First-principles data

We ran r2SCAN meta-GGA on the (010) surface of PtCu2 (space group P21/m) (5.4 Å film) and found that its E$_{vac}$ − E$_F$ is 4.82 eV. We ran PBE+D3 on a Se-for-S substitution (SeS) in La$_2$Sb$_2$TeS (space group P4/nmm) (substituted fraction x = 1/4) (remark: doubtful: it includes the strain energy of another functional's geometry) and found that its ΔE$_{sub}$ is 0.32 eV. We ran revPBE on HfZr$_2$CN$_2$(010) (space group Immm) (d$_{slab}$ = 9.2 Å) (remark: doubtful: it includes the strain energy of another functional's geometry) and found that its surface energy σ is 1.32 J/m². When Cu$_3$Ni(111) (space group Pm$\bar{3}$m) (d$_{slab}$ = 6.1 Å) is calculated with MEAM (force field), the surface energy σ is 1.24 J/m². We ran DFT (PBEsol) on ordered Hf$_{0.5}$Zr$_{0.5}$O$_2$ (space group I$\bar{4}$m2) and found that its B$_0$ is 187 GPa. We ran DFT (PBE) on Ga5Al3N3Sb5 (space group P3m1) and found that its theoretical electronic band gap is 0.00 eV. We ran PW91 on GdYAl$_2$O$_6$ (space group R32) and found that its net magnetic moment μ is 0.70 μ_B/atom. We ran PET-OMat-S+D3(BJ) (machine-learned potential) on SrSbSe$_3$ (space group R$\bar{3}$) and found that its V/N is 31.4 Å3/atom.